DFT results

| Compound | Space group | Case | Method | Result | lab value |
|---|---|---|---|---|---|
| Zn24V15SbO64 | Cm, no. 8 | - | DFT (r2SCAN) | mass density 4.99 g/cm³; decomposition energy ΔEd (compound minus competing phases) 12 meV per atom; cohesive energy of the solid 4.89 eV atom⁻¹ | - |
| Ba2MgAs2 | Ibam, no. 72 | - | DFT (r2SCAN) | mass density 4.64 g/cm³; decomposition energy ΔEd (compound minus competing phases) -23 meV per atom; cohesive energy of the solid 3.57 eV atom⁻¹ | - |
| LaHfF7 | P2_1, no. 4 | - | DFT (r2SCAN) | mass density 4.81 g/cm³; decomposition energy ΔEd (compound minus competing phases) 27 meV per atom; cohesive energy of the solid 6.07 eV atom⁻¹ | - |
| NaDyW2O8 | I-4 | - | DFT (r2SCAN) | mass density 7.50 g/cm³; decomposition energy ΔEd (compound minus competing phases) -25 meV per atom | - |
| Ti5Ga2C3 | R-3m, no. 166 | - | DFT (r2SCAN) | mass density 5.32 g/cm³; decomposition energy ΔEd (compound minus competing phases) 0 meV per atom; cohesive energy of the solid 6.08 eV atom⁻¹; Fermi-level density of states 0.29 per eV per atom | - |
| CrHfF6 | I4/mmm, no. 139 | - | r2SCAN+U | mass density 4.13 g/cm³; decomposition energy ΔEd (compound minus competing phases) 34 meV per atom | - |
| Nb8Rh23Zn | P4/mmm, no. 123 | - | DFT (r2SCAN) | mass density 11.40 g/cm³; decomposition energy ΔEd (compound minus competing phases) 20 meV per atom; cohesive energy of the solid 6.13 eV atom⁻¹; Fermi-level density of states 0.64 per eV per atom | - |
| Ag2SnTe2S | Cc, no. 9 | - | DFT (r2SCAN) | mass density 5.68 g/cm³; decomposition energy ΔEd (compound minus competing phases) 26 meV per atom; cohesive energy of the solid 2.95 eV atom⁻¹ | - |
| LiEr3In4 | P4/mmm, no. 123 | - | r2SCAN+rVV10 | mass density 8.61 g/cm³; decomposition energy ΔEd (compound minus competing phases) 10 meV per atom; Fermi-level density of states 0.42 per eV per atom | - |
| FeNiSi | Pnma | no spin | DFT (r2SCAN) | mass density 7.52 g/cm³; cohesive energy of the solid 4.84 eV atom⁻¹; Fermi-level density of states 0.809 per eV per atom | - |
| LiB6C | Amm2, no. 38 | - | DFT (r2SCAN) | mass density 2.34 g/cm³; decomposition energy ΔEd (compound minus competing phases) -35 meV per atom; cohesive energy of the solid 6.07 eV atom⁻¹ | - |
| Ag2SiS3 | P2_1/c, no. 14 | - | r2SCAN+rVV10 | mass density 4.50 g/cm³; decomposition energy ΔEd (compound minus competing phases) 7 meV per atom; cohesive energy of the solid 3.85 eV atom⁻¹ | density 4.3988 g/cm³ (monoclinic, calculated from X-ray cell) |
| CoAu2O5 | P-1 | - | DFT (r2SCAN) | mass density 7.79 g/cm³; decomposition energy ΔEd (compound minus competing phases) 248 meV per atom; cohesive energy of the solid 3.49 eV atom⁻¹; Fermi-level density of states 0.11 per eV per atom | - |
| La6Sn3N2 | I4/mmm | - | DFT (r2SCAN) | mass density 6.13 g/cm³; decomposition energy ΔEd (compound minus competing phases) -9 meV per atom; cohesive energy of the solid 5.06 eV atom⁻¹; Fermi-level density of states 0.14 per eV per atom | - |
| YNi4B | P6/mmm, no. 191 | - | DFT (r2SCAN) | mass density 7.62 g/cm³; decomposition energy ΔEd (compound minus competing phases) -22 meV per atom; cohesive energy of the solid 5.28 eV atom⁻¹; Fermi-level density of states 0.38 per eV per atom | - |
| kesterite Cu2ZnSnSe4 | I-4 | - | r2SCAN+rVV10 | mass density 5.72 g/cm³; decomposition energy ΔEd (compound minus competing phases) 8 meV per atom; cohesive energy of the solid 3.49 eV atom⁻¹ | density 5.657 g/cm³ (tetragonal, single crystal, grown by chemical transport, X-ray density) |
| InNbO3 | R-3, no. 148 | - | r2SCAN+rVV10 | mass density 5.05 g/cm³; decomposition energy ΔEd (compound minus competing phases) 87 meV per atom; cohesive energy of the solid 5.90 eV atom⁻¹ | - |
| Ti5Si | R32, no. 155 | - | DFT (LDA) | mass density 4.86 g/cm³; decomposition energy ΔEd (compound minus competing phases) 46 meV per atom; Fermi-level density of states 0.87 per eV per atom | - |
| Dy3Sb2Te | Immm, no. 71 | - | r2SCAN+rVV10 | mass density 8.17 g/cm³; decomposition energy ΔEd (compound minus competing phases) -7 meV per atom; Fermi-level density of states 0.29 per eV per atom | - |
| Hf2CoCuSn2 | P-4m2, no. 115 | - | DFT (r2SCAN) | mass density 10.44 g/cm³; decomposition energy ΔEd (compound minus competing phases) -68 meV per atom; cohesive energy of the solid 5.09 eV atom⁻¹ | - |
| CdGeO3 (cadmium metagermanate) | C2/c, no. 15 | - | DFT (r2SCAN) | mass density 5.94 g/cm³; decomposition energy ΔEd (compound minus competing phases) 5 meV per atom; cohesive energy of the solid 4.33 eV atom⁻¹ | density 5.7 g/cm³ (diopside type, direct density measurement) |
| Mg2Pt6B | P4/mmm, no. 123 | - | revTPSS | mass density 15.52 g/cm³; Fermi-level density of states 0.46 per eV per atom | - |
| TaPd4Au4 | I4/mmm, no. 139 | - | DFT (r2SCAN) | mass density 15.87 g/cm³; decomposition energy ΔEd (compound minus competing phases) 4 meV per atom; cohesive energy of the solid 4.49 eV atom⁻¹; Fermi-level density of states 0.31 per eV per atom | - |
| GaSiO3 | C2/c, no. 15 | - | r2SCAN+rVV10 | mass density 4.37 g/cm³; decomposition energy ΔEd (compound minus competing phases) 174 meV per atom; cohesive energy of the solid 5.63 eV atom⁻¹ | - |